First-principles data

With r2SCAN+rVV10//rev-vdW-DF2, we obtain for the reaction SiF3CH3* → SiF2CH3* + F* on Si-terminated MnP-type RhSi(011) (axes b < a < c) (remark: not checked against measurements) a reaction energy (each species adsorbed separately) of -0.82 eV.
Calculations on the dissociation step *Co(PF3)4 → *Co(PF3)3 + *PF3 on the (100) facet of CoSi terminated by both Co and Si with rev-vdW-DF2 (remark: this method puts whole depositions too far uphill) yield a reaction energy (each species adsorbed separately) of -2.46 eV.
With optB88-vdW//r2SCAN+rVV10, we obtain for the reaction Ge-H* + Si2H6 → Ge-SiH3* + SiH4 on hydrogen-passivated Si0.5Ge0.5(100)-(2×1) surface with a single H on every dimer atom (1.22 nm² cell) (remark: not checked against measurements; one random arrangement of the alloy) a reaction energy (from the separated reactants to the adsorbed products) of -0.73 eV, a reaction energy (from the separated reactants to the separated products) of -0.49 eV and a desorption energy of the gaseous product of 0.23 eV.
Calculations on the reaction Ir(MeCp)* + O* → Ir* + cyclo[C(CH3)(O)CHCHCHCH]* on Ir(211) with RPBE//rev-vdW-DF2 (remark: this method puts whole depositions too far uphill) yield a reaction energy (each species adsorbed separately) of 1.07 eV.
Calculations on the reaction EtSH → SH* + C2H5* (EtSH = ethanethiol) on bare Cu(111) (0.88 nm² cell) with RPBE//r2SCAN+rVV10 (remark: not checked against measurements) yield a reaction energy (from the separated reactants to the adsorbed products) of 0.48 eV.
With PBE0-D3(BJ) on r2SCAN+rVV10 geometries, we obtain for the reaction Si-O + NH3 → Si-NH2 + H-O of one molecule with one Si-O bond in amorphous SiO2 (at one 1.63 Å bond picked for a low transition state, with the attacked Si bonded to 4 O, and the leaving O to 2 Si at an angle of 143° to the bond) (remark: the same calculation in r2SCAN+rVV10 missed its lab check on reaction energies; a learned potential made the glass) a reaction energy (from the free gas and the empty glass, negative if favourable) of -0.42 eV.
With RPBE//r2SCAN+rVV10, we obtain for the reaction butanal → C4H7O* + H* (by C-H scission) on bare Ru(0001) slab (1.01 nm² cell) (remark: not checked against measurements) a reaction energy (from the separated reactants to the adsorbed products, with the surface annealed) of -0.30 eV.
Calculations on the reaction O-[C3H9Si]* + MoO2Cl2 → O-MoOCl2(O[C3H9Si])* at a full inhibitor layer of (dimethylamino)trimethylsilane (bound by SiMe3(NMe2) + H* → SiC3H9* + C2H7N; 2.7 per nm²), less one molecule per cell, on amorphous MoO3 with 4.1 OH per nm² (a model of molybdenum's native oxide) (1.46 nm² cell) with HSE06-D3(BJ)//r2SCAN+rVV10 (remark: not checked against measurements; one patch of a glass that a learned potential made) yield a reaction energy (from the separated reactants to the adsorbed products) of 0.09 eV.
With HSE06-D3(BJ)//r2SCAN+rVV10 with a CCSD(T) cluster correction, we obtain for the etch step (*Si)2SiF2 + F(g) → (*Si)SiF3 + *Si• (F• breaking the Si-Si back bond; once the site has reacted with 1 HF) on Si(100)-(2×1):H with one H on each dimer atom (1.18 nm² cell) (remark: not checked against measurements; the path was followed in a higher electronic state) a reaction energy (from the separated reactants to the product) of -3.93 eV.
With rev-vdW-DF2, we obtain for *AlBrCl2 → *AlBrCl + *Cl on Al3Ta(110) (Al-terminated) (remark: this method puts whole depositions too far uphill) a reaction energy (each species adsorbed separately) of 0.45 eV.
With rev-vdW-DF2, we obtain for the reaction Rh(C2H4)(acac)* → Rh(acac)* + C2H4* on Rh(211) (acac: acetylacetonate) (remark: this method puts whole depositions too far uphill) a reaction energy (each species adsorbed separately) of -0.40 eV.
With RPBE//r2SCAN+rVV10, we obtain for the reaction O-H* + O-Ti(OiPr)3* → (O)2Ti(OiPr)2* + iPrOH (later ligand exchange; following O-H* + Ti(OiPr)4 → O-Ti(OiPr)3* + iPrOH; the grafted Ti is bonded to one O and one OH of the surface) on hydroxylated anatase TiO2(001), with 4.7 terminal OH per nm² (1.28 nm² cell) (remark: not checked against measurements) a reaction energy (to the separated products) of 0.16 eV, a reaction energy (to the separated products, at the best site found) of -0.58 eV, a reaction energy (to the adsorbed products, before desorption) of -0.04 eV and a desorption energy of the gaseous product of 0.20 eV.
With optB88-vdW//rev-vdW-DF2, we obtain for the reaction SiCl2N(C(CH3)(NCH3))(CH3)* → SiClN(C(CH3)(NCH3))(CH3)* + Cl* on Sc/Si-terminated ScSi(010) (axes c < a < b) (remark: not checked against measurements; the program warned about an electronic state) a reaction energy (each species adsorbed separately) of -1.14 eV.
Calculations on the reaction Ge-H* + SiH2Cl2 → Ge-Cl* + SiH3Cl on Ge(100)-(2×1), with one H on each dimer atom (1.28 nm² cell) with ωB97M-V//r2SCAN+rVV10 (remark: not checked against measurements) yield a reaction energy (from the separated reactants to the adsorbed products) of -0.16 eV, a reaction energy (from the separated reactants to the separated products) of 0.18 eV and a desorption energy of the gaseous product of 0.34 eV.
With r2SCAN on r2SCAN+rVV10 geometries, we obtain for the reaction Si-O + H2 → Si-H + H-O of one molecule with one Si-O bond in amorphous SiOCN with 11% H (modelled as Si40O40N18C10H14) (at one 1.63 Å bond picked as typical, with the attacked Si bonded to 2 O, 1 N and 1 C, and the leaving O to 2 Si at an angle of 126° to the bond) (remark: the same calculation in r2SCAN+rVV10 missed its lab check on reaction energies; the glass is a bond-switching model; the attacked bond doesn't fully break) a reaction energy (from the free gas and the empty glass, negative if favourable) of 2.21 eV.
Calculations on the reaction Hf(NMe2)4 → Hf(NMe2)3* + NMe2* (Hf(NMe2)4 = tetrakis(dimethylamido)hafnium) at a full inhibitor layer of acetylacetone (enol) (bound by Hacac → C5H7O2* + H*; 2.6 per nm²) on bare (001) face of TiSi2 in the C54 structure (Strukturbericht notation) (1.57 nm² cell) with r2SCAN+rVV10 (remark: not checked against measurements; the slab has a lower form) yield a reaction energy (from the separated reactants to the adsorbed products) of 2.32 eV.